[r2SCAN+rVV10] YO (yttrium monoxide) (space group R-3m) (remark: doubtful: it includes the strain energy of another functional's geometry): formation energy = -3.25 eV per atom
[HSE06] Y₆GaTe₅ (yttrium gallium telluride) (space group C2/m) (remark: doubtful: it includes the strain energy of another functional's geometry): formation energy = -1.48 eV per atom
[r2SCAN] LaCu3P2 (space group C2/m): formation energy = -0.70 eV per atom
[rMS-RPBEl] YbNi₂Sn intermetallic (space group Pm-3m) (remark: doubtful: it includes the strain energy of another functional's geometry): formation energy = -0.24 eV per atom
[HSE06] Pb4CdS5 (space group Immm): formation energy = -0.57 eV per atom
[rVV10] LaH₂I (space group P-3m1): formation energy = -1.12 eV per atom
[r2SCAN+rVV10+SOC] RbInP (rubidium indium phosphide) (space group C2/m): formation energy = -0.54 eV per atom
[r2SCAN] Y3Sc2SiTe5 (space group C2/m): formation energy = -1.46 eV per atom
[PET-OMat-S (machine-learned potential)] Fe₁₃In₃ intermetallic (space group Amm2): formation energy = 0.15 eV per atom
[MS-PBEl] MoTiHf₆C₆N₂ (space group Imm2): formation energy = -1.04 eV per atom
[PET-MAD-S 1.6+D3(BJ) (machine-learned potential)] HfSn₂S₆ (hafnium tin sulfide) (space group C2/m): formation energy = -1.01 eV per atom
[vdW-DF-C09] beta-tridymite silica (remark: doubtful: it includes the strain energy of another functional's geometry): formation energy = -2.64 eV per atom [experimental value: SiO2 (alpha, P3121): formation enthalpy = -910.94 kJ/mol (298 K)]
[PET-OMat-S (machine-learned potential)] SnBe₂SiAs₄ (space group I-4): formation energy = -0.19 eV per atom
[HSE06] SrSn₄ intermetallic (space group Cmcm) (remark: doubtful: it includes the strain energy of another functional's geometry): formation energy = -0.27 eV per atom
[N12] Sr₂In₃Bi₂ intermetallic (space group C2/m) (remark: doubtful: it includes the strain energy of another functional's geometry): formation energy = -0.34 eV per atom
[PET-OMat-S (machine-learned potential)] NiMoB (nickel molybdenum boride) (space group P4/nbm): formation energy = -0.22 eV per atom
[HSE06] MgCdSSe (space group Cm): formation energy = -1.11 eV per atom
[HSE06+D3(BJ)] Ag₂RhCl₆ (silver rhodium chloride) (space group R-3), 2D sheet, number of layers: 1 (remark: doubtful: it includes the strain energy of another functional's geometry): formation energy = -0.52 eV per atom
[HSE06] Y₂NiZn intermetallic (space group Fm-3m) (remark: doubtful: it includes the strain energy of another functional's geometry): formation energy = -0.35 eV per atom
[optB88-vdW] LaPd4In2 (space group I4/mmm) (remark: doubtful: it includes the strain energy of another functional's geometry): formation energy = -0.66 eV per atom
[PBEsol] Mo₂WPt₆Ni₃ intermetallic (space group Cmmm): formation energy = -0.24 eV per atom
[HSE06] Pt₃AuZn₄ intermetallic (space group P4/mmm) (remark: doubtful: it includes the strain energy of another functional's geometry): formation energy = -0.60 eV per atom
[r2SCAN] ZnMgSi₂O₆ (space group C2/c): formation energy = -2.77 eV per atom
[r2SCAN+rVV10] La₂GeS₅ (space group Pbam): formation energy = -1.76 eV per atom
[r2SCAN] Y₂Pt₂Sn intermetallic (space group P4/mbm): formation energy = -1.23 eV per atom
[BEEF-vdW] beta′-Mg₉Si₅: formation energy = -0.09 eV per atom
[LDA] VNi₃ intermetallic (space group Pmmn) (remark: doubtful: it includes the strain energy of another functional's geometry): formation energy = -0.27 eV per atom
[SCAN+rVV10] GaInAl₂TeSe₃ (space group Pm) (remark: doubtful: it includes the strain energy of another functional's geometry): formation energy = -0.60 eV per atom
[PET-MAD-S 1.6 (machine-learned potential)] Nb3Al2 (space group P4/mbm): formation energy = -0.32 eV per atom
[r2SCAN+rVV10] CoLaGeN (space group P4/nmm): formation energy = -0.91 eV per atom
[HSE06] RbCsH₂Cl₄ (space group I422): formation energy = -1.35 eV per atom
[PET-OMAD-S (machine-learned potential)] CdHg₅Te₆ (cadmium mercury telluride) (space group P31m): formation energy = -0.17 eV per atom